Calculated properties

When Ta₄TiC₅ (space group I4/mmm) is calculated with r2SCAN meta-GGA, the magnetic moment per atom is 0.00 μB/atom.
We ran r2SCAN meta-GGA on Lu₂Si₂O₇ (space group C2/m) and found that its magnetic moment per atom is 0.00 μB/atom.
When ULi₃O₄ (space group C2/m) is calculated with r2SCAN+U, the magnetic moment per atom is 0.00 μB/atom.
We ran r2SCAN+rVV10 on InAsTe₃ (space group R3m) and found that its magnetic moment per atom is 0.00 μB/atom.